{"formula": "amorphous SiO2 with 4.1 OH per nm²", "case": "reaction OH* + aniline → NHPh* + H2O, 1.45 nm² cell", "xc": "r2SCAN+rVV10", "remark": "not checked against measurements; one patch of a glass that a learned potential made; the gaseous product is hardly bound there; the slab has a lower form", "ΔE, separated reactants → adsorbed products [eV]": 0.46}
{"formula": "gas-phase dissociative electron attachment e⁻ + ScCl2(NEtMe) → ScCl2⁻ + NEtMe", "xc": "ωB97M-V//ωB97X-D3(BJ)", "remark": "not checked against measurements", "thermodynamic threshold energy at 0 K [eV]": 2.21}
{"formula": "gas-phase ion-pair formation e⁻ + SiCl2(SMe) → SiCl(SMe)⁺ + Cl⁻ + e⁻", "xc": "B2GP-PLYP-D3(BJ)//ωB97X-D3(BJ)", "remark": "not checked against measurements", "thermodynamic threshold energy at 0 K [eV]": 7.98}
{"formula": "CH4 adsorbed on CH-precovered Ir(111) with 7.8 CH per nm²", "case": "1.03 nm² cell", "xc": "rev-vdW-DF2", "C–H bond length in the adsorbate [Å]": 1.10}
{"formula": "gas-phase ion-pair formation e⁻ + TaF5(PMe3) → TaF5⁻ + PMe3⁺ + e⁻", "xc": "B2GP-PLYP-D3(BJ)//ωB97X-D3(BJ)", "remark": "not checked against measurements", "thermodynamic threshold energy at 0 K [eV]": 7.97}
{"formula": "RuCp2 adsorbed on Al-terminated RuAl(100)", "xc": "detailed balance with unit sticking on rev-vdW-DF2", "remark": "this method missed its lab check on binding energies", "log10 of the desorption rate constant in s⁻¹ at 200 °C": 10.6, "log10 of the desorption rate constant in s⁻¹ at 300 °C": 11.4, "log10 of the desorption rate constant in s⁻¹ at 400 °C": 12.0}
{"formula": "the reaction SiCl* → Cl* + Si* on Si-terminated tetragonal MoSi2(112)", "xc": "rev-vdW-DF2", "remark": "not checked against measurements; the surface itself rearranges", "energy of reaction with all species adsorbed separately [eV]": -0.59}
{"formula": "polar dissociation of an isolated CuCl(NH3) molecule to Cu(NH3)⁺ and Cl⁻ by electron impact", "xc": "B2GP-PLYP-D3(BJ)//ωB97X-D3(BJ)", "remark": "not checked against measurements", "thermodynamic threshold energy at 0 K [eV]": 7.24}
{"formula": "the gas-phase ion-pair formation e⁻ + Ru(C4H6)(CO)2 → Ru(CO)2⁻ + 1,3-C4H6⁺ + e⁻", "case": "ligand: butadiene", "xc": "r2SCAN-D4//ωB97X-D3(BJ)", "remark": "not checked against measurements", "thermodynamic threshold energy at 0 K [eV]": 9.90}
{"formula": "amorphous InGaZnO4", "case": "O atom (bonded to 1 In, 1 Ga and 2 Zn; 3.39 Å from the defect) at an O vacancy (charge +2; the missing O was bonded to 2 Ga and 1 Zn; nearest metals Ga at 2.3 Å, Zn at 2.6 Å, Ga at 3.0 Å, Ga at 3.4 Å and Zn at 3.4 Å)", "xc": "DFT-r2SCAN", "remark": "not checked against measurements; a learned potential made the glass; without the cell's charged background, about 0.2 eV higher per unit of positive charge; with the core hole its sign may differ", "initial-state O 1s core-level binding energy shift relative to the O average in the defect-free film [eV]": 0.01, "initial-state O 1s core-level shift (CLS) from the same atom's binding energy in the pristine structure [eV]": 0.05}
{"formula": "diamond cubic silicon", "case": "Pt(Si)–C(i) complex, charge +1, spin 1/2, about Cs symmetry, nucleus: Pt with 5 Si at 2.40 to 2.68 Å, part of the defect, 3.6 Å from the atom with the most spin", "xc": "DFT-HSE06", "integrated spin magnetization in the atom's Voronoi volume [electrons]": 0.004, "atomic p spin population ρp (PAW sphere) [electrons]": 0.001, "d-orbital spin population in the atom's PAW sphere [electrons]": -0.006}
{"formula": "gas-phase reaction SnH3(NH2) → SnH2(NH2) + H", "xc": "CCSD(T)//PBE0-D3(BJ)", "bond strength as the dissociation enthalpy at T = 298 K [kJ mol⁻¹]": 308.1}